* CuBe2AlTe4 [Pmn21]: r2SCAN+rVV10 bulk modulus B 60 GPa
* Nb31WGe15B [Cm]: DFT (r2SCAN) shear modulus 102 GPa, Young's modulus 261 GPa